First-principles data

With LDA, we obtain for Sc-doped rutile TiO2 with 2 Sc replacing Ti and 2 interstitial Li per 8 formula units (lowest-energy configuration found, relaxed to zero stress, space group C2, parent rutile axes with a ≤ b) (remark: not checked against measurements; the cell is polar, so this may be a frozen ferroelectric's response; undoped rutile TiO2 comes out much too soft; includes local shifts around the defects) an ionic polarisation using formal charges of 12.3 μC/cm².
With r2SCAN-D4//ωB97X-D3(BJ), we obtain for the Br⁻ + MoCl2⁺ ion-pair channel of gas-phase MoCl2Br under electron impact (remark: not checked against measurements) a reaction threshold energy from thermochemistry at 0 K of 8.65 eV.
With r2SCAN-D4//ωB97X-D3(BJ), we obtain for Cl atom loss from gaseous SiCl3(SH) to form SiCl2(SH) (remark: not checked against measurements) an energy required to break the bond at T = 0 K of 4.49 eV.
With ωB97M-V//ωB97X-D3(BJ), we obtain for the gas-phase dissociation ZrCp⁺ → Zr⁺ + Cp (remark: not checked against measurements; an atom's spin-orbit lowering may be too small) an energy of dissociation at 0 K of 5.20 eV.
Calculations on a two-atom system of uncharged Ca and Y in free space (lowest state found, referenced to the free atoms) with scalar-relativistic MP2 (remark: not checked against measurements) yield a V(r = 0.9 Å) of 208.4 eV, a V(r = 1 Å) of 137.3 eV, a V(r = 1.1 Å) of 92.96 eV, a V(r = 1.2 Å) of 63.80 eV, a V(r = 1.3 Å) of 44.16 eV and a V(r = 1.4 Å) of 30.79 eV.
Calculations on Ti on Hf's site in a stack of amorphous HfO2 between TiN(001) electrodes with 5.2 more O per nm² (2.6 Å from the electrode's outer plane at interface 1, at a site bonded to 1 N + 7 O, 8.6×10¹³ per cm²) with HSE (remark: one site in one model) yield a ΔN_Bader of the electrode due to the defect (positive for electrons gained) of -0.02 and a QTAIM atomic charge of Ti of 2.40 e.
Calculations on a F–vacancy defect pair (F_i–V_Ge) in zincblende SiGe (space group F-43m) (an ordered alloy, charge -1, spin 1, about Cs symmetry, nucleus: Si with 1 F at 1.63 Å and 3 Si at 2.34 Å, part of the defect, 4.12 Å from the atom with the most spin) with r2SCAN on HSE06 geometries yield a Voronoi spin population of the atom of 0.002 electrons.
With harmonic transition-state theory on r2SCAN+rVV10//rev-vdW-DF2, we obtain for the reaction Al(CH3CH(CH2)CH3)* + H* → Al* + CH3CH(CH3)CH3* on Al-terminated θ-CuAl2(001) (remark: the same calculation in rev-vdW-DF2 missed its lab check on barriers) a log10 kb (s⁻¹ per site, unit coverages) at 300 °C of -3.5.
Calculations on an In atom (bonded to 5 O; 2.98 Å from the defect) at an O vacancy (charge +2; the missing O was bonded to 2 In and 2 Ga; nearest metals In at 2.2 Å, Ga at 2.2 Å, Ga at 2.3 Å, In at 2.4 Å and In at 3.0 Å) in a-InGaZnO (In:Ga:Zn = 3:2:1) with HSE06 on r2SCAN geometries (remark: such values missed their lab check, which had only other elements; a learned potential made the glass; includes a lasting rearrangement of the glass; the sign means little, as η is near 1) yield a ¹¹⁵In C_Q of 282 MHz.
Calculations on an adlayer of dmpd on Ru(10-15) (1.69 nm² cell, dmpd: 2,4-dimethylpentadienyl) with RPBE//rev-vdW-DF2 (remark: not checked against measurements; a forced packing, past saturation) yield an E_f per adsorbate at 3.0 nm⁻² (average, referenced to CH4(g) and H2(g)) of 8.03 eV.
With collision-limit rate theory on ωB97M-V//ωB97X-D3(BJ), we obtain for the gas-phase protolysis Ni(acac)2 + CH3OH → Ni(CH3O)(acac) + Hacac (Hacac: acetylacetone (enol), acac: acetylacetonate) (remark: this method missed its lab check on rates; no saddle was found, and the real rate may be far lower; a ground state's spin is unsure) a log₁₀ of the upper-bound fraction of reactive collisions at 100 °C (infinite-pressure limit) of -13.5, a log₁₀ of the upper-bound fraction of reactive collisions at 200 °C (infinite-pressure limit) of -10.4, a log₁₀ of the upper-bound fraction of reactive collisions at 300 °C (infinite-pressure limit) of -8.3 and a log₁₀ of the upper-bound fraction of reactive collisions at 400 °C (infinite-pressure limit) of -6.9.
With HSE06 on r2SCAN+rVV10 geometries, we obtain for a freestanding (110)-oriented tetragonal HfO2 (P42/nmc) thin film with a thickness of 6 cation layers (top and bottom surfaces each with 4 H2O added per 26 Å², Miller indices of the 3.6 × 3.6 × 5.2 Å cell) (remark: the same calculation in r2SCAN+rVV10 missed its lab check) a surface energy γ (mean of both faces, relative to the crystal and free H2O at 0 K) of -0.81 J m⁻².
Calculations on a Cl atom (bonded to Mo; one of 2 alike) of intact adsorbed MoO2Cl2 on AlN(0001) with 0.75 ML NH2 and 0.25 ML NH3 together capping every top Al atom (surface concentration Γ = 1.00 nm⁻²) with r2SCAN on r2SCAN+rVV10 geometries (remark: the slab has an unscreened polarization field; less sure, as electrons probably drifted into a level that the hole pulls down) yield a Bader charge on core-ionised Cl, counting the hole's positive charge of 0.12 e and a Bader electrons gained by the adsorbate upon core-hole creation (overestimates the charge transfer) of 0.32.
Calculations on Ti5Si3(10-10) (space group P63/mcm) (outer planes as cut: Ti2/Si2/Si2/Ti2 at depths of 0.0/0.4/1.8/2.1 Å) with rev-vdW-DF2 (remark: not checked against measurements) yield a vacuum work function of 4.07 eV. Experiment gives Ti5Si3 (P63/mcm) a work function of 3.71 eV.
Calculations on a vacancy–vacancy defect pair (V_O–V_O) in hexagonal La2O3 (charge -2, spin 1, on the O site with 6 La at a mean 2.73 Å and the O site with 4 La at a mean 2.39 Å, about Cs symmetry, nucleus: La with 6 O at 2.38 to 2.85 Å, 3.69 Å from the atom with the most spin) with r2SCAN on HSE06 geometries (remark: hardly checked against measurements for such a metal; the orbital term is left out, and may be large; the isotropic part lacks core polarization) yield an isotropic part of the ¹³⁹La hyperfine tensor of -30.0 MHz and a ¹³⁹La dipolar hyperfine term A_dip (A∥ = A_iso + 2A_dip) of 3.90 MHz.
Calculations on a 4-atom Ni cluster on TiN(111) capped by 1 ML O occupying the N sites of the following layer (unreacted with the surface) with r2SCAN+rVV10 (remark: this method missed its lab check; an idealized termination) yield an energy of the heaped or upright form less the flat-lying form of -0.29 eV.
Calculations on the Ti interstitial in zincblende InP (space group F-43m) with r2SCAN+rVV10 with HSE06 band edges (remark: a lower state may be missing; less sure for a partly filled d or f shell; an unsure finite-size correction) yield an E(+2/+3) - E_VBM of 0.49 eV and an E_CBM - E(+2/+3) of 0.93 eV.
With optB88-vdW//rev-vdW-DF2, we obtain for the Mo(110) surface reaction step MoO2I2(s) + Si(CH3)3(s) → MoO2I(s) + SiI(CH3)3(s), with (s) denoting an adsorbed surface species (remark: this method puts whole depositions too far uphill; a bond is so stretched that an adsorbate may be little more than its pieces) a ΔEr (each adsorbed species calculated separately) of 1.30 eV.
Calculations on a two-atom system of uncharged O and Ir in free space (lowest state found, referenced to the free atoms) with scalar-relativistic r2SCAN (remark: not checked against measurements) yield a V(r = 0.2 Å) of 9606.0 eV, a V(r = 0.25 Å) of 5914.9 eV, a V(r = 0.3 Å) of 3831.7 eV, a V(r = 0.35 Å) of 2554.8 eV, a V(r = 0.4 Å) of 1764.6 eV and a V(r = 0.45 Å) of 1257.2 eV.
Calculations on a surface In atom (bonded to 4 O; 4.3 Å below the adsorbate-free surface's top heavy atom) beside the adsorbed product of the step O-H* + O-GaMe2* → (O)2GaMe* + CH4 (earlier: GaMe3 binds at O-H and loses Me as CH4) on non-crystalline InGaZnO4 carrying 6.9 OH per nm² of surface (surface concentration Γ = 0.86 nm⁻²) with r2SCAN on r2SCAN+rVV10 geometries (remark: one small patch, and a learned potential made the glass; the surface is metastable, as it has a lower form; the product may have lower forms) yield a ground-state Bader charge of In of 1.88 e and a Bader charge on core-ionised In, counting the hole's positive charge of 2.27 e.
Calculations on a Ru substitutional on Zn in B4 ZnO (charge +3, spin 1/2, about Cs symmetry, nucleus: O with 1 Ru at 1.84 Å and 3 Zn at 2.12 to 2.17 Å, 1.84 Å from the atom with the most spin, mean of 2 alike) with r2SCAN on HSE06 geometries yield a nuclear quadrupole coupling constant of ¹⁷O of 6.16 MHz and a Voronoi spin population of the atom of 0.018 electrons.
With RPBE//rev-vdW-DF2, we obtain for the reaction TaCp(CO)4* → Ta(cyclo[CCHCHCHCH])(CO)4* + H* on Al-terminated Al3Ta(110) (remark: this method puts whole depositions too far uphill) a ΔEr (each adsorbed species calculated separately) of -0.20 eV.
With r2SCAN on r2SCAN+rVV10 geometries, we obtain for an O atom (bonded to O and Al of the surface) of adsorbed atomic O on amorphous Al2O3 with 7.2 F per nm² (coverage 0.90 per nm²) (remark: one small patch, and a learned potential made the glass; the surface is metastable, as it has a lower form; a bond of the surface opens; less sure, as electrons probably drifted into a level that the hole pulls down) a Bader charge on core-ionised O, counting the hole's positive charge of -0.38 e and a Bader electrons gained by the adsorbate upon core-hole creation (overestimates the charge transfer) of 0.64.
Calculations on a Zn atom (bonded to 4 O; 3.30 Å from the defect) at an O vacancy (charge +2; the missing O was bonded to 1 In and 3 Zn; nearest metals Zn at 2.2 Å, Zn at 2.6 Å, In at 2.7 Å, Zn at 2.7 Å and Zn at 3.3 Å) in amorphous In-Ga-Zn oxide (In:Ga:Zn = 3:1:1) with r²SCAN (remark: not checked against measurements; a learned potential made the glass; without the cell's charged background, about 0.2 eV higher per unit of positive charge; with the core hole its sign may differ) yield an initial-state zinc 1s core-electron binding energy minus its mean value in the film without defects of 0.03 eV and a Zn 1s binding energy shift without final-state effects, relative to the same atom in the absence of the defect of 0.05 eV.